DFT results

monoclinic Rh-Au-Cu compound RhAu₃Cu₄(100) slab (space group C2/m), 6.0 Å thick layer by r2SCAN meta-GGA (remark: doubtful) => density of states within about 0.2 eV of the Fermi energy 0.430 states/eV per atom
monoclinic barium palladium phosphide BaPd₈P₂ (space group C2/m) by DFT (PBEsol) (remark: without LO-TO splitting) => highest-frequency Γ mode without LO–TO splitting 370 cm⁻¹
zirconium iridium silicide ZrIrSi, (100)-oriented slab, roughly 13 Å in thickness, outermost Si sites occupied by Ge by DFT (PBEsol) => average nearest-neighbor distance ⟨dNN⟩ 2.522 Å, thickness t measured between outermost atomic centres 13.03 Å, minimum distance d_min from a substitution site to any atom in the rest of the slab 2.402 Å
monoclinic S₄Se₄Sn₃Ta (space group Pm) by r²SCAN+D3(BJ)+SOC => density of states within about 0.4 eV of the Fermi energy 0.234 states/eV per atom
Ta-Rh compound TaRh₃, (111)-oriented slab, roughly 11 Å in thickness, outermost Rh sites occupied by Pd by vdW-DF3-opt2 => density of states within about 0.2 eV of the Fermi energy 0.762 states/eV per atom
WMoC (space group P-3m1) by r2SCAN meta-GGA => mean atomic volume 12.5 A^3/atom
tetragonal Au-Al compound Au₄Al (space group I4/m), neutral Al vacancy defect (VAl), 25-atom supercell by DFT (PBEsol) => density of states within about 0.4 eV of the Fermi energy 0.292 states/eV per atom
cubic Ta-W compound Ta₃W₅ (space group Im3̄m), neutral antisite W on the Ta sublattice (WTa), 32-atom supercell by HISS => density of states within about 0.4 eV of the Fermi energy 0.439 states/eV per atom
monoclinic W-Co-Pt compound W₂Co₃Pt₄(110) slab (space group C2/m), 10.3 Å thick layer by r2SCAN meta-GGA => total magnetic moment per atom 0.43 μB/atom
hexagonal GaS, Zr-on-Ga substitution (ZrGa), 1 out of 16 by rVV10 => net spin magnetization integrated over the cell 0.999 μ_B, largest on-site spin moment 0.358 μ_B
cubic Br₆K₂S (space group Fm3̄m) by DFT (PBEsol) (remark: doubtful) => hole conductivity effective mass (directional harmonic mean) 0.927 m0
hexagonal barium silicide BaSi₂(101̄1) slab (space group P6/mmm), 14.5 Å thick layer by r2SCAN meta-GGA => workfunction 3.06 eV